At the r2SCAN+rVV10 level, the α-Hf$_2$O$_9$P$_2$ (10$\bar{1}$) surface [C2/m] shows an ionization potential of 7.22 eV.